Calculated properties

1. MoO2(HPO4)·H2O (P21/m): r2SCAN+rVV10 nearest neighbours (H–O) 0.97 Å, nearest neighbours (P–O) 1.50 Å, nearest neighbours (Mo–O) 1.69 Å
2. ZrCoBi (F-43m): r2SCAN meta-GGA powder d 41.5 pm/V, largest d with pump and harmonic polarised alike 56.7 pm/V, refractive index 4.317, Miller ratio 0.008 pm/V